First-principles data

Calculations on N2H4 on amorphous HfO2 with fluorine at 6.7 per nm² (not dissociated, surface concentration 0.84E14 cm-2) with RPBE-D3//r²SCAN+rVV10 (remark: not checked against measurements; one small patch, and a learned potential made the glass; the surface is metastable, as it has a lower form; a bond of the surface opens) yield an adsorption energy (negative if bound) of -1.57 eV.
Calculations on AlAs (F-43m) with Zn on 3.12% of the Al sites (6.8×10²⁰ cm⁻³) (periodic array of neutral dopants, at the undoped r2SCAN lattice) with r2SCAN (remark: not checked against measurements) yield a change from spin-orbit coupling in the Fermi level's depth in the band (undoped host with as many holes in rigid bands) of 0.077 eV.
With detailed balance with unit sticking on optB88-vdW//rev-vdW-DF2, we obtain for Hdmap adsorbed on Al/Cu-terminated η2-CuAl(001) (axes b < c < a) (Hdmap: 1-dimethylamino-2-propanol) (remark: the same calculation in rev-vdW-DF2 missed its lab check on binding energies) a log10 of the desorption rate constant in s⁻¹ (200 °C) of 2.3, a log10 of the desorption rate constant in s⁻¹ (300 °C) of 5.1 and a log10 of the desorption rate constant in s⁻¹ (400 °C) of 7.0.
Calculations on the sublimation Ti2(OiPr)6Cl2(s) → Ti2(OiPr)6Cl2(g) (molecules packed in space group P43212, Z(primitive) = 4) with rev-vdW-DF2 (remark: this method missed its lab check on differences between like compounds) yield a change in zero-point energy on sublimation of -1.6 kJ/mol.
With TASK on r²SCAN geometries, we obtain for carbon-doped c-BN (F-43m) (C on 3.12% of B sites, 2.7×10²¹ C atoms per cm³) (non-SOC calculation, ordered array of charge-neutral dopants, undoped r2SCAN cell parameters, dopant point group 3m) (remark: not checked against measurements; one dopant per cell can't show mixed charge states) a number of free carriers per dopant in the host's bands of 0.00.
With rev-vdW-DF2, we obtain for CH3CH2I(ads) → CH3CHI(ads) + H(ads) on Rh(111) at a F precoverage of 9.9 nm⁻² (supercell area of 1.01 nm²) a C-H distance in the transition state (breaking bond) of 1.55 Å, a magnitude of the transition state's imaginary frequency (rigid slab) of 773 cm-1, a net Bader charge on the adsorbate in the transition state of 0.65 e and a zero-point correction to the forward barrier of -0.18 eV.
Calculations on Si2H6* → 2 SiH3* over Ni–Si-terminated NiSi(111) bearing 8.6 CO per nm² (supercell area of 1.16 nm²) with harmonic transition-state theory on RPBE//rev-vdW-DF2 (remark: the surface itself rearranges; the saddle has no imaginary mode on a rigid slab; the layer rearranges into a higher form than its reference, and a lower one may exist; DFT didn't follow the whole path; the reactant is unbound in this method, so this means little) yield a log10 of the forward rate constant in s⁻¹ (200 °C) of -22.7, a log10 of the forward rate constant in s⁻¹ (300 °C) of -17.0 and a log10 of the forward rate constant in s⁻¹ (400 °C) of -13.1.
Calculations on Sc(acac)3 adsorbed on Al/Sc-terminated Al3Sc(111) precovered with 15.3 Al per nm² (2.03 nm² cell, acac: acetylacetonate) with RPBE//rev-vdW-DF2 (remark: the same calculation in rev-vdW-DF2 missed its lab check on clean surfaces; the surface itself rearranges; an adsorbed state may be short-lived; it binds differently on the clean surface) yield a change in adsorption energy from the clean surface (positive if weaker) of -0.24 eV.
Calculations on the reaction H(g) → H(surface) on diamond(111), with one H on each top C atom, after adsorbing 4.6 H per nm² (0.88 nm² supercell) with r²SCAN+rVV10 (remark: this method missed its lab check on metals; a rebuilt layer, which a real surface needn't reach) yield a mean reaction energy (from zero up to this coverage) of -1.55 eV.
With optB88-vdW//rev-vdW-DF2, we obtain for AlH(CH3) adsorbed on Al/Rh-terminated RhAl(110) precovered with 7.9 CH3 per nm² (1.01 nm² cell) (remark: the same calculation in rev-vdW-DF2 missed its lab check on clean surfaces; the surface itself rearranges; the layer rearranges into a higher form than its reference, and a lower one may exist; a bond is so stretched that an adsorbate may be little more than its pieces) a change in adsorption energy from the clean surface (positive if weaker) of 1.32 eV.
With LDA, we obtain for Ruddlesden-Popper Sr5Ti4O13 with 2 La and 2 Na substituting for Sr per 2 formula units (lowest-energy ordering found, zero-stress cell, space group P1, in-plane axes of the ideal RP cell labeled a ≤ b, single domain at 0 K under fixed strain) (remark: the same calculation in r2SCAN+rVV10 missed its lab check; the cell is polar, so this may be a frozen ferroelectric's response) a mean static permittivity of 78.8, a static permittivity along a of 108, a static permittivity along b of 104 and a static permittivity along c of 24.5.
Calculations on the cleavage of the Hf–O bond by H3PO4 in water for the Hf(OH)3-OHf(OH)3 cluster model of HfO2 (1 further explicit water, 1 mol/L etchant, metal-first pathway (the new group binds the metal first)) with PBE0-D3(BJ)/SMD//B3LYP-D4 (remark: this method missed its lab check; the metal has fewer neighbors than in many solids, so may react far more easily than its film; the metal may hold too few waters; ωB97M-V's barriers on metals are below measured ones; forms with a further bridge, which can be much lower, were left out) yield a Gibbs energy barrier at 25 °C (largest rise from the reactants or any minimum reached first, even off the path) of 51.8 kJ/mol and a log10 of the Eyring rate per bond in s⁻¹ (25 °C, 1 mol/L of etchant) of 3.7.
With HSE06, we obtain for Ti on Ga's site next to interstitial H in beta-Ga2O3 in C2/m (on the Ga site with 6 O neighbours at a mean 2.00 Å, net spin 0 μB at charge +2 and 1 μB at charge +1, in a metastable form at charge +1) (remark: the pair isn't bound at some charges; such energies were too low in their lab check) a vertical photoionization energy (electron release from charge +1) of 2.09 eV.
With LAK with a full core hole on r²SCAN geometries, we obtain for an O atom (neighbours Ga at 1.83 Å (which has 4 O), In at 2.11 Å (5 O), Zn at 2.18 Å (4 O), In at 2.33 Å (6 O); 1.65 Å from the defect) at an O vacancy (charge +2; the missing O was bonded to 1 In, 2 Ga and 1 Zn; nearest metals Zn at 2.2 Å, Ga at 2.3 Å, Ga at 2.4 Å, In at 2.5 Å and Zn at 3.4 Å) in amorphous multicomponent oxide with In, Ga and Zn cations in a mole ratio of 3:1:2 (spectrum broadened by 1 eV, photon energies calibrated using the experimental ZnO peak) (remark: such values missed their lab check; a learned potential made the glass) an onset of the O K-edge absorption (where the cross-section reaches 0.25 Mb) of 532.12 eV, a centroid of the O K-edge absorption (over 528 to 548 eV) of 538.36 eV, a peak energy of the O K-edge absorption (1st of 3 peaks) of 534.5 eV, a peak energy of the O K-edge absorption (2nd of 3 peaks) of 536.9 eV and a peak energy of the O K-edge absorption (3rd of 3 peaks) of 543.9 eV.
With LAK on r²SCAN geometries, we obtain for an O atom (bonded to 1 In, 1 Ga and 1 Zn; 3.43 Å from the defect) at an O vacancy holding one H (charge -1; as H on metal; the missing O was bonded to 2 In and 1 Ga; nearest metals Zn at 1.6 Å, Ga at 1.7 Å, In at 2.3 Å, In at 2.5 Å and In at 3.7 Å) in amorphous multicomponent oxide with In, Ga and Zn cations in a mole ratio of 1:2:1 (remark: such values missed their lab check; a learned potential made the glass; metals trap two of the electrons, and in HSE06 such forms are almost never as stable as charge +1) a quadrupole coupling C_Q of ¹⁷O of 4.51 MHz.
With r2SCAN, we obtain for an O vacancy with added 2 F near the interface of amorphous Al2O3 on amorphous InGaZnO4 (0.2 Å into the amorphous InGaZnO4 from interface 1) (remark: one site in one model; a lower structure may be missing; not checked against measurements) a binding energy (positive if bound) relative to 2 separate atoms of interstitial F 6.3 Å into the amorphous InGaZnO4 (Fermi level at the VBM of amorphous InGaZnO4) of 1.54 eV.